Calculated properties

Within r²SCAN+rVV10, Ru(0001) on TeO<sub>2</sub>(100) is found to have a film–substrate separation of 2.08 angstrom.

Within r²SCAN+rVV10, rhombohedral KNdS<sub>2</sub>(0001) covered by hexagonal Ti<sub>3</sub>SiC<sub>2</sub>(0001) is found to have a closest atomic contact across the interface of 3.48 angstrom and an interface dipole potential of 2.52 eV.